[r2SCAN meta-GGA] BeCdGe2As4 (I-4): formation energy from the elements = -0.16 eV per atom
[rMGGAC] MgY3N (Pm-3m), -1.5% equibiaxial strain in (001): theoretical band gap Eg = 0.00 eV
[r2SCAN meta-GGA] Pb4ZnS4Te (Imm2): directionally averaged hole effective mass (harmonic mean) = 0.645 m_e
[r2SCAN meta-GGA] LuIn2GaO6 (P-6m2): theoretical band gap Eg = 2.08 eV
[DFT (PBEsol)] ZnHg2O3 (Cc): bulk elastic modulus = 96 GPa
[DFT (PBEsol)] SrBiF5 (C2/c): formation energy from the elements = -3.08 eV per atom
[r2SCAN meta-GGA] TiNbMnRu (Cmm2): a-axis length = 4.327 angstrom, b-axis length = 4.331 angstrom, lattice constant c = 6.129 angstrom, calculated density = 8.582 g/cc, average nearest-neighbor distance = 2.628 angstrom, mean bond length at the Nb site for 14-fold coordination = 2.835 angstrom
[DFT (PBEsol)] HfMo5 (P4/mmm): V/N = 16.1 Å³/atom
[HSE06 hybrid DFT] LuSc2InN4 (I4/mmm): theoretical band gap Eg = 1.67 eV
[DFT (PBEsol)] Rb2SrMgBi2 (P-4m2): V/N = 40.3 Å³/atom
[vdW-DF2] CoAg5 (Cmmm) (remark: not the ground state): magnetization M = 0.29 μB/atom
[DFT (PBEsol)] Ti5WSb2 (P-4m2) (remark: doubtful): electron-phonon resistivity at 300 K = 130.7 μΩ-cm